W3NbS7Se (space group No. 156) by GFN1-xTB (tight binding) → average DOS within approximately ±0.4 eV of the Fermi level 0.254 states/eV per atom
HfZrTiS6 (space group No. 146), sheet, 1-layer-thick film by GLLB-SC → orientationally averaged effective hole mass (harmonic average) 0.276 mₑ
ordered In0.4Ga0.6P (space group No. 160), Hg substituting for In (Hg_In) (site 2 of 2), doped with 25% mercury by GGA-PBEsol (remark: doubtful: the moment doesn't fit the electron count, so bands are partly filled on this k-mesh) → net μ_spin per cell 0.504 μ_B, maximum local spin moment 0.211 μ_B
ZrVAl6 (space group No. 123), neutral missing Zr atom (Va_Zr), 32-atom supercell, referenced to the pure elements by PBE+rVV10L (remark: doubtful: it includes the strain energy of another functional's geometry) → E_form 1.76 eV